DFT results

* Heusler Co$_{2}$MnGa, -2% biaxial strain parallel to (111): PET-OMat-S (machine-learned potential) lowest Γ-point phonon frequency excluding acoustic modes (imaginary reported as negative) 227.2 cm⁻¹
* Mn$_{3}$CrRu$_{4}$ (Im$\bar{3}$m): PET-OMat-S (machine-learned potential) lowest Γ-point phonon frequency excluding acoustic modes (imaginary reported as negative) 72.91 cm⁻¹
* BiGaO$_{3}$ (Cm), at a pressure of 12 GPa: PBEsol lowest Γ-point phonon frequency excluding acoustic modes (imaginary reported as negative) 59.07 cm⁻¹, relative permittivity ε$_{r}$ (electronic contribution, averaged over directions) 6.156, directionally averaged long-wavelength refractive index 2.481
* Fe$_{2}$Pd$_{3}$Zn (P4/mmm): SevenNet-l3i5 (machine-learned potential) lowest Γ-point phonon frequency excluding acoustic modes (imaginary reported as negative) 43.45 cm⁻¹
* RbAgTiF$_{6}$ (P312), with the lattice vectors of KAgTiF$_{6}$: r2SCAN+D3(BJ)-ATM lowest Γ-point phonon frequency excluding acoustic modes (imaginary reported as negative) -61.74 cm⁻¹, relative permittivity ε$_{r}$ (electronic contribution, averaged over directions) 2.327, directionally averaged long-wavelength refractive index 1.526, signed birefringence (n$_{ε}$ − n$_{ω}$) -0.101
* Ta$_{3}$In (P4/mmm): WC lowest Γ-point phonon frequency excluding acoustic modes (imaginary reported as negative) 109.3 cm⁻¹
* CaIr$_{2}$As$_{2}$ (I4/mmm), with the lattice vectors of SrIr$_{2}$As$_{2}$: PBEsol lowest Γ-point phonon frequency excluding acoustic modes (imaginary reported as negative) 77.00 cm⁻¹
* TlHCl$_{2}$ (R$\bar{3}$m): BEEF-vdW lowest Γ-point phonon frequency excluding acoustic modes (imaginary reported as negative) -153.2 cm⁻¹
* monocalcium aluminate (P6$_{3}$22): HSE06 lowest Γ-point phonon frequency excluding acoustic modes (imaginary reported as negative) -175.1 cm⁻¹
* Ta$_{2}$W$_{4}$Mo (R$\bar{3}$m), uniaxial [0001] strain of +1.6%: PET-MAD-S 1.6 (machine-learned potential) lowest Γ-point phonon frequency excluding acoustic modes (imaginary reported as negative) 114.2 cm⁻¹
* ZrNi2Si2 (I4/mmm), at 10 GPa: HSE06 lowest Γ-point phonon frequency excluding acoustic modes (imaginary reported as negative) 187.4 cm⁻¹
* ScNi$_{4}$Cu (F$\bar{4}$3m), at a pressure of 4 GPa: MACE-MPA-0 (machine-learned potential) lowest Γ-point phonon frequency excluding acoustic modes (imaginary reported as negative) 106.0 cm⁻¹
* dehydroxylated pyrophyllite (Al2Si4O11) (P-1), +1.5% biaxial strain in the (001) plane: rVV10 lowest Γ-point phonon frequency excluding acoustic modes (imaginary reported as negative) 89.73 cm⁻¹
* TiSnS$_{2}$Se$_{2}$ (P$\bar{3}$m1), at a pressure of 6 GPa: r2SCAN+D3(BJ) lowest Γ-point phonon frequency excluding acoustic modes (imaginary reported as negative) 47.33 cm⁻¹
* 4H-gallium selenide, uniaxial [1$\bar{1}$00] strain of +1%: r2SCAN+D3(BJ) lowest Γ-point phonon frequency excluding acoustic modes (imaginary reported as negative) 12.30 cm⁻¹
* MgNbZnNi (F-43m): PBEsol lowest Γ-point phonon frequency excluding acoustic modes (imaginary reported as negative) 123.5 cm⁻¹, electron-phonon coupling parameter 0.596, electron mean free path at 300 K 2.592 nm
* YPt3Ge (P4mm): HSE06 lowest Γ-point phonon frequency excluding acoustic modes (imaginary reported as negative) 83.70 cm⁻¹
* Cu2 Ga2 S1 Se1 Te2 (C2): r2SCAN lowest Γ-point phonon frequency excluding acoustic modes (imaginary reported as negative) 60.79 cm⁻¹
* 4H-silver, uniaxial [11$\bar{2}$0] strain of -2.4%: HSE06 lowest Γ-point phonon frequency excluding acoustic modes (imaginary reported as negative) 40.73 cm⁻¹
* NaPt$_{2}$Se$_{3}$ (R$\bar{3}$m): r2SCAN lowest Γ-point phonon frequency excluding acoustic modes (imaginary reported as negative) 61.94 cm⁻¹
* Cd$_{2}$Pb$_{2}$P$_{3}$Sb (C2), with the lattice vectors of Cd$_{2}$Sn$_{2}$P$_{3}$Sb: PBEsol lowest Γ-point phonon frequency excluding acoustic modes (imaginary reported as negative) 29.73 cm⁻¹
* Ga$_{3}$Al$_{4}$P$_{6}$Sb (R3m): PET-MAD-S 1.6 (machine-learned potential) lowest Γ-point phonon frequency excluding acoustic modes (imaginary reported as negative) 37.24 cm⁻¹, orientation-averaged phonon thermal conductivity at 300 K 28.21 W m⁻¹ K⁻¹, in-plane (⊥ c) lattice thermal conductivity at 300 K 35.51 W m⁻¹ K⁻¹, lattice thermal conductivity in the c direction at 300 K 13.62 W m⁻¹ K⁻¹, isotopically pure lattice thermal conductivity κ$_{pure}$ at 300 K, averaged over x, y and z 28.76 W m⁻¹ K⁻¹
* ZrSc$_{2}$Pt$_{3}$Pd$_{3}$In$_{3}$ (Imm2), -1% biaxial strain parallel to (100): r2SCAN lowest Γ-point phonon frequency excluding acoustic modes (imaginary reported as negative) 11.99 cm⁻¹
* Rb$_{3}$CrO$_{3}$F$_{3}$ (R3), with the lattice vectors of Rb$_{3}$MoO$_{3}$F$_{3}$: CHGNet 0.3.0+D3(BJ) (machine-learned potential) lowest Γ-point phonon frequency excluding acoustic modes (imaginary reported as negative) 54.71 cm⁻¹
* CdZn$_{4}$S$_{4}$Se (R3m): r2SCAN lowest Γ-point phonon frequency excluding acoustic modes (imaginary reported as negative) 33.03 cm⁻¹
* sodium cadmium phosphate (I$\bar{4}$): PBEsol lowest Γ-point phonon frequency excluding acoustic modes (imaginary reported as negative) 102.3 cm⁻¹, relative permittivity ε$_{r}$ (electronic contribution, averaged over directions) 2.603, directionally averaged long-wavelength refractive index 1.613, signed birefringence (n$_{ε}$ − n$_{ω}$) 0.004
* MgNbGa$_{2}$ (P4/mmm), with the lattice vectors of MgZrGa$_{2}$: LDA lowest Γ-point phonon frequency excluding acoustic modes (imaginary reported as negative) 134.8 cm⁻¹
* L12 FePt$_{3}$ (Pm$\bar{3}$m), +0.8% biaxial strain parallel to (001): PBEsol (remark: not the ground state) lowest Γ-point phonon frequency excluding acoustic modes (imaginary reported as negative) 104.3 cm⁻¹
* InSiTe$_{3}$ (P$\bar{3}$1m), +1.6% biaxial strain parallel to (0001): r2SCAN+D3(BJ) lowest Γ-point phonon frequency excluding acoustic modes (imaginary reported as negative) 36.65 cm⁻¹
* strontium telluride (P6$_{3}$/mmc), at a pressure of 3 GPa: PBEsol lowest Γ-point phonon frequency excluding acoustic modes (imaginary reported as negative) 90.10 cm⁻¹
* Sc$_{5}$AlN$_{6}$ (Cmmm): PBEsol lowest Γ-point phonon frequency excluding acoustic modes (imaginary reported as negative) 68.51 cm⁻¹
* HfGe$_{2}$Si$_{3}$N$_{8}$ (R$\bar{3}$m): PBEsol lowest Γ-point phonon frequency excluding acoustic modes (imaginary reported as negative) 98.81 cm⁻¹